VMo₃N₄ in P6̄m2, neutral Hᵢ, 32-atom cell by r2SCAN => electronic density of states near the Fermi level (within about 0.4 eV) 0.363 states/eV per atom
CuGePS in R3m, (112̄0) surface plane, 9.3 Å film by HSE06 => valence band maximum below the vacuum level 5.58 eV
ordered CaIr₂Ga₁.₅Al₀.₅ in P4̄m2, In(Ga) (4-fold site), 1 in 12 by r2SCAN => a-axis lattice constant 4.226 Å, lattice parameter c 10.24 Å, average distance from the dopant site to its 4 nearest neighbors 2.636 Å, lattice volume change on a per-atom basis 1.019 %
Fe₂ZrO₅ in Cmcm, neutral V(O) (next to 3 Fe and 1 Zr), 48-atom cell by HSE06 => theoretical electronic gap between occupied and empty levels 1.113 eV, total spin magnetic moment of the cell 2 Bohr magnetons, largest single-site spin moment (m_max) 4.132 Bohr magnetons
PdNiSn in P6̄2m by MACE-MPA-0 (machine-learned potential) => bulk modulus 140 GPa
ZrMo₄, (100) thin film, about 7 Å thick ({210} on the underlying cubic axes) by PBEsol => work function 4.40 eV
Ti₆IrGe₂ in P6̄2m by LDA => electronic density of states near the Fermi level (within about 0.4 eV) 1.065 states/eV per atom
ordered Mg₀.₅Hg₀.₅Se in I4̄2d, (110) surface plane, 4.2 Å film by HSE12 => valence band maximum below the vacuum level 6.59 eV
Sr₅Zn₂ in C2/c, (001) surface plane, 8.1 Å film by SG4 => work function 2.59 eV
InGeTe in R-3m, sheet, 1 layer by r2SCAN+rVV10 => CBM depth below vacuum 4.93 eV
NbVS₅ in P2₁/m, 2D sheet, 1 layer by HSE06+D3(BJ) => theoretical band gap 0.00 eV
Ti₂NbCo in Cmmm by PBEsol => volume per atom 14.8 A^3/atom
KGaSe₂ in C2/c by r2SCAN+rVV10 => formation energy from the elements -1.08 eV per atom
Si₂Te in Cmcm, 2D sheet, 3 layers by rVV10 => work function 4.11 eV
WCrO₄ in Cmmm, Mo(W), 1 in 4 by PBEsol (remark: not the ground state) => electronic density of states near the Fermi level (within about 0.4 eV) 0.317 states/eV per atom, spin polarization near the Fermi level 7.52 %, total spin magnetic moment of the cell 13.04 Bohr magnetons, largest single-site spin moment (m_max) 2.475 Bohr magnetons
TaVMo, (100) thin film, about 8 Å thick (on the ordered crystal's own axes), with Ti for the outermost V by HSE06 => electronic density of states near the Fermi level (within about 0.2 eV) 0.654 states/eV per atom
Sc₃C in R3̄m, (112̄0) surface plane, 9.8 Å film by HISS => theoretical band gap 0.00 eV
Mo2Co3Si4 in Imm2 by SOGGA => electronic density of states near the Fermi level (within about 0.2 eV) 0.790 states/eV per atom
STO in R3̄, (101̄1) surface plane, 17.8 Å film by MS0 => CBM depth below vacuum 0.77 eV [experiment: SrTiO3 (Pm-3m): electron affinity 3.9 eV]
Al5PAsSb3 in Imm2, (100) surface, 8.4 Å film by PET-MAD-S 1.6 (machine-learned potential) => γ_surf 0.70 J/m^2
MgRuCo₂C in P4/mmm, neutral V(Mg), 30-atom cell, from the pure elements by MACE-MPA-0 (machine-learned potential) => energy of formation 2.57 eV
CaBi₂S₄, neutral V(S) (6-fold site) in a sheet, 28-atom cell by r2SCAN (remark: doubtful) => CBM depth below vacuum 5.13 eV
ScRh₆As₄ in P6̄m2, Si(As) (9-fold site), 1 in 12 by PBEsol => electronic density of states near the Fermi level (within about 0.4 eV) 0.525 states/eV per atom
ordered PtS₁.₅Se₀.₅, 2D sheet by LDA => CBM depth below vacuum 4.74 eV
BaCa3Pd, (10-10) film, about 14 Å thick (on the ordered crystal's own axes), with Sr for the outermost Ba by PBEsol => average nearest-neighbour interatomic distance 3.062 Å, vertical distance between the top and bottom atoms 11.61 Å, dNN between a substituted site and the rest of the film 3.983 Å
GeSiO4 in Cmmm by HSE06 => a-axis lattice constant 6.038 Å, cell parameter along the b axis 6.107 Å, lattice parameter c 2.763 Å, volumetric mass density 5.369 g/cm3, average nearest-neighbour interatomic distance 1.800 Å, shortest interatomic distance 1.788 Å
Zr₂Pt₂GaSb in Fdd2, Pb(Sb), 1 in 4 by HSE06 => theoretical maximum gap around the Fermi energy 1.275 eV, theoretical electronic gap between occupied and empty levels 0.000 eV
CrB-type yttrium monosilicide, (001) surface plane, 5.7 Å film by v2-sregTM => electronic density of states near the Fermi level (within about 0.2 eV) 1.142 states/eV per atom
Ta₂NbWC₂ in P3m1, (112̄0) surface plane, 4.6 Å film by vdW-DF3-opt2 => electronic density of states near the Fermi level (within about 0.2 eV) 0.817 states/eV per atom
Y6Sb2AsTe3 in P-1 by PBEsol => electronic density of states near the Fermi level (within about 0.4 eV) 0.358 states/eV per atom
MgRh3B in Amm2, neutral Mg-on-Rh antisite (14-fold site), 30-atom cell, from the pure elements by WC (remark: doubtful: it includes the strain energy of another functional's geometry) => energy of formation 0.75 eV
1T-Ta2CS2 in P-3m1, sheet, 1 layer by rVV10 => formation energy from the elements -0.94 eV per atom